According to PBEsol, Sr substituting for vanadium (Sr(V)) in CsCl-type VRu (1 in 16) has an electronic DOS in a window of about ±0.4 eV centered on the Fermi energy of 1.352 states/eV per atom.

According to MS-B86bl, Si substituting for Al (Si(Al)) in RuFeAl2 (Fm-3m, cubic) (1 in 16) (remark: doubtful: the cells may differ in a second way, such as a distortion that only some of them made, so their differences needn't come from the stated change) has an electronic DOS in a window of about ±0.4 eV centered on the Fermi energy of 0.385 states/eV per atom, a spin polarization near the Fermi level of -23.83 %, a net spin magnetisation per cell of 7.99 μB and a largest on-site spin moment of 1.967 μB.

At the r²SCAN level, Hf substituting for Zr (Hf(Zr)) (site 1 of 2) in Zr3Ta4C7 (C2/m, monoclinic) (1 in 9) shows an electronic DOS in a window of about ±0.4 eV centered on the Fermi energy of 0.251 states/eV per atom.

At the PBEsol level, Bi substituting for In (Bi(In)) in Pd3In (Pm-3m, cubic) (1 in 8) shows an electronic DOS in a window of about ±0.4 eV centered on the Fermi energy of 0.705 states/eV per atom.

At the LDA level, Mg2Sc3Pt3 (P63/mcm, hexagonal) shows an electronic DOS in a window of about ±0.4 eV centered on the Fermi energy of 0.703 states/eV per atom.

According to r²SCAN, orthorhombic ruthenium diboride has an electronic DOS in a window of about ±0.4 eV centered on the Fermi energy of 0.228 states/eV per atom.

At the PBEsol level, SrPd2Ga (Pmmn, orthorhombic) shows an electronic DOS in a window of about ±0.4 eV centered on the Fermi energy of 0.354 states/eV per atom.

At the r²SCAN level, Ti substituting for Sn (Ti(Sn)) in A15 V3Sn (12.5% Ti) shows an electronic DOS in a window of about ±0.4 eV centered on the Fermi energy of 1.197 states/eV per atom.